- amorphous Ta2O5 with 4.7 OH/nm², reaction Hf(OiPr)4 → Hf(OiPr)3* + OiPr* (Hf(OiPr)4 = tetraisopropoxohafnium), surface cell area 1.27 nm²: optB88-vdW//r²SCAN+rVV10 (remark: not checked against measurements; one patch of a glass that a learned potential made; the slab has a lower form) reaction energy to the adsorbed products, relative to the separated reactants -3.22 eV
- a single Mo adatom on Ti(0001): transition-state theory on RPBE with PBEsol's prefactor (remark: the same calculation in r2SCAN+rVV10 missed its lab check on barriers; functionals disagree on its spin; only a scale, as the barrier is under 3 kT) adatom hop rate per path along the easy diffusion direction at 400 °C 1.3e+11 s⁻¹
- 2×1 reconstruction of the clean Si(001) surface, reaction AsH3(g) → AsH2* + H* (dissociative adsorption) at neighbouring atoms of two dimers in one row (bare Si and bare Si), 2.36 nm² supercell: r²SCAN+rVV10 (remark: this method missed its lab check on barriers; a state with two lone dangling bonds may have a lower, spin-polarized form) activation energy from the adsorbed state 0.26 eV, transition-state energy relative to the separated reactants -0.75 eV, backward reaction barrier 1.64 eV
- dissociation of adsorbed CNH2 into adsorbed CNH and H on the Ni/Si-terminated NiSi(111) surface: harmonic transition-state theory on rev-vdW-DF2 (remark: this method missed its lab check on barriers) log₁₀ of the forward rate constant k_f (s⁻¹) at 200 °C 6.7, log₁₀ of the forward rate constant k_f (s⁻¹) at 300 °C 7.8, log₁₀ of the forward rate constant k_f (s⁻¹) at 400 °C 8.7, lg(k_rev/s⁻¹) at 300 °C, site-normalised, unit coverages 4.1
- reaction between adsorbed Si3H8 and adsorbed Br giving adsorbed SiH3SiH2SiH2 and adsorbed HBr on Si-terminated C49-TiSi2(021) (indexed with a < c < b): optB88-vdW//rev-vdW-DF2 (remark: the same calculation in rev-vdW-DF2 missed its lab check; an adsorbate has partly split) ΔE‡ from the separately adsorbed reactants 1.18 eV
- V_O near the SiO2/Si(001) interface, 5.9 Å into the amorphous SiO2 from interface 1, total charge 0, reaction: Si-Si + HF → Si-F + H-Si: HISS + transition-state theory with a kT/h prefactor (remark: one path at one site in one model; not checked against measurements) lg(k_f/s⁻¹), ZPE-corrected, at 125 °C 3.7, lg(k_f/s⁻¹), ZPE-corrected, at 400 °C 7.7, log10 k_r (s⁻¹, ZPE-corrected, T = 125 °C) -22.9, log10 k_r (s⁻¹, ZPE-corrected, T = 400 °C) -8.1
- 4H-SiC(0001) surface with one OH group bonded to each topmost Si, reaction O-H* + MoO2Cl2 → O-MoOCl2(OH)*, surface cell area 0.98 nm²: HSE06-D3(BJ)//r²SCAN+rVV10 (remark: not checked against measurements; on the hexagonally stacked one of this polytype's two terraces) reaction energy to the adsorbed products, relative to the separated reactants -0.31 eV
- hydroxylated α-Al2O3(1-102), with 4.1 terminal OH and 4.1 bridging OH per nm², recoil ejection of OH from the surface, recoil group: whole OH, direction: outward normal, surface attachment: 1 O-Al bond, depth of group's O below highest atom: 0.75 Å, cell: 1.22 nm², temperature: 0 K: HSE06 on r²SCAN geometries (remark: not checked against measurements) rigid separation energy of neutral OH from the surface (no atoms relaxed) 6.08 eV
- beta-Si3N4 (P63/m), vacancy of N next to a vacancy of Si, charge 0, spin 1/2, on the N site with 3 Si at a mean 1.73 Å, about Cs symmetry, nucleus: N with 2 Si at 1.62 to 1.63 Å, 3.06 Å from the atom with the most spin, mean of 2 alike: r²SCAN on HSE06 geometries (remark: in a test radical the isotropic part was over 25% off the all-electron value) ¹⁴N Fermi contact hyperfine constant 10.5 MHz, axial part b of the ¹⁴N hyperfine interaction (A∥ = a_iso + 2b) 4.05 MHz
- amorphous SiO2 with 4.1 OH/nm², reaction O-H* + SiH4 → O-SiH3* + H2 (first ligand exchange), 1.45 nm² supercell: ωB97M-V//r²SCAN+rVV10 (remark: r2SCAN+rVV10 missed its lab check on barriers; one patch of a glass that a learned potential made) activation energy from the adsorbed state 1.82 eV, transition-state energy relative to the separated reactants 1.45 eV, barrier for the back reaction of the adsorbed products 2.33 eV, energetic span of the reaction path, desorption included (largest rise from any state to a later one) 1.82 eV
- anatase TiO2, (001) film at +0.5% biaxial strain, space group I41/amd, the ideal anatase cell's axes a ≤ b, single domain at 0 K and fixed strain: LDA (remark: the same calculation in r2SCAN+rVV10 missed its lab check) average static dielectric constant 48.6, static dielectric constant perpendicular to the film 27.3, total (electronic + ionic) dielectric constant along a 59.3, ε_b(0) 59.3, total (ionic + electronic) dielectric constant in the c direction 27.3
- free pair of neutral lithium and tantalum atoms, classical trajectories on the repulsive branch of the lowest potential curve found, at the stated c.m. energy: scalar-relativistic CCSD(T) (remark: not checked against measurements) momentum transfer cross-section σ_mt at a collision energy of 100 eV 2.10 Å², momentum transfer cross-section σ_mt at a collision energy of 300 eV 1.13 Å², momentum transfer cross-section σ_mt at a collision energy of 1000 eV 0.510 Å², momentum transfer cross-section σ_mt at a collision energy of 3000 eV 0.216 Å²
- an N dangling bond (backed by two Ga and one Al) near the interface of Si3N4 on the polar faces of Al0.25Ga0.75N, 1.0 Å into the Al0.25Ga0.75N from interface 2, the N face, (000-1), of Al0.25Ga0.75N against Si3N4, total charge 0, reaction: N-H + H′2 → N-H′ + HH′: r2SCAN (remark: one path at one site in one model; an end point may not be fully relaxed; the path dips below its end; more than one step, with one saddle converged; not checked against measurements) activation energy for the reverse reaction, E_a,r 1.57 eV
- zinc-blende InAs (F-43m), N on As's site, in the growth that favours it most, with chemical potentials relative to the elements of -1.03 eV for N and -0.72 eV for As: r²SCAN+rVV10 with HSE06 band edges (remark: not checked against measurements) ΔE_f(q = 0) with the Fermi energy at the VBM 1.85 eV, ΔE_f(q = -1) with the Fermi energy at the VBM 2.97 eV, E_form (E_F at midgap) 1.85 eV
- ionizing collision of an electron with a free WF(OH) molecule producing W(OH) + F⁺ + 2e: PBE0-D3(BJ)//ωB97X-D3(BJ) (remark: not checked against measurements; a ground state's spin is unsure) 0 K thermochemical limit for the reaction 23.66 eV
- L12 NbZn3 (#221), Fuchs–Sondheimer p = 0, no grain-boundary scattering, averaged over orientations: r²SCAN + a Boltzmann size-effect model (remark: not checked against measurements; its bulk resistivity comes from a calculation that missed its lab check) resistivity of a 5 nm wide square wire at 295 K 40.9 μΩ·cm, resistivity of a 10 nm wide square wire at 295 K 26.1 μΩ·cm, resistivity of a 20 nm wide square wire at 295 K 18.6 μΩ·cm, resistivity of a 50 nm wide square wire at 295 K 14.2 μΩ·cm
- amorphous phase of In-Ga-Zn-O with 3:1:2 cation stoichiometry, O atom (bonded to 1 In, 1 Ga and 1 Zn; 2.95 Å from the defect) at interstitial H (charge +1; as a hydroxyl; nearest metals Ga at 2.7 Å, In at 2.8 Å, In at 2.8 Å, In at 2.8 Å and Zn at 2.9 Å): LAK on r²SCAN geometries (remark: such values missed their lab check; a learned potential made the glass; includes a lasting rearrangement of the glass) ¹⁷O QCC (C_Q) 4.72 MHz
- amorphous phase of In-Ga-Zn-O with 3:1:1 cation stoichiometry, O atom (bonded to 3 In and 1 Ga; 2.86 Å from the defect) at interstitial H (charge -1; as H on metal; nearest metals In at 1.8 Å, In at 2.2 Å, Ga at 2.6 Å, In at 2.8 Å and In at 3.4 Å): r2SCAN (remark: not checked against measurements; a learned potential made the glass; usually not the lowest form at this charge; includes a lasting rearrangement of the glass; without the cell's charged background, about 0.2 eV higher per unit of positive charge; with the core hole its sign may differ) initial-state ΔBE(O 1s) vs. the O mean in the defect-free film 0.71 eV, initial-state contribution to the O 1s binding energy shift, referenced to the same atom with no defect present 0.16 eV
- single Cs atom on unsupported 1H-phase MoS2 monolayer with a pore left by removing one Mo and its full shell of six S: r²SCAN+rVV10 (remark: not checked against measurements; the empty opening is metastable; assumes that the spin changes freely) through-sheet diffusion barrier from where the atom lands 1.93 eV
- O-covered Mo(110) (0.50 ML, threefold sites, 2×1), O atom (bonded to C; O-C 1.14 Å) of intact adsorbed W(CO)6, coverage 0.89 × 10¹⁴ cm⁻²: RPBE ΔSCF on r²SCAN+rVV10 geometries (remark: its lab check passed, but had no case like this; at best metastable, as a reacted form is lower) O 1s XPS peak position on a Fermi-referenced binding-energy scale calibrated with one measured line 532.95 eV
- metathesis reaction AlF3 + SiH2Cl2 → AlHF2 + SiHCl2F in the gas phase: PW6B95-D3(BJ)//ωB97X-D3(BJ) (remark: not checked against measurements) enthalpy of activation at 298 K (singlet pathway, from separated reactants) 23.4 kJ/mol
- In vacancy with 3 added H atoms near the amorphous HfO2/amorphous In3GaZn2O8 interface, 3.2 Å from interface 1 on the amorphous In3GaZn2O8 side: HSE06 (remark: one site in one model; includes a wider rearrangement of the stack; not checked against measurements) −ΔE for the capture of 3 free H atoms, with q = 0 before and after capture 13.29 eV
- ZnMe2 adsorbed on a free monolayer of MoS2, coverage 0.72 per nm², intact: r²SCAN+rVV10 deformation energy of the surface 0.00 eV, adsorbate strain energy (distortion/interaction analysis) 0.01 eV, interaction energy between the distorted adsorbate and distorted surface -0.36 eV, ΔE_c,nl on adsorption (nonlocal dispersion term) -0.24 eV
- gas-phase dissociation InMe2(SiH3) → InMe(SiH3) + CH3: CCSD(T)//ωB97X-D3(BJ) (remark: not checked against measurements) bond dissociation energy at 0 K 2.68 eV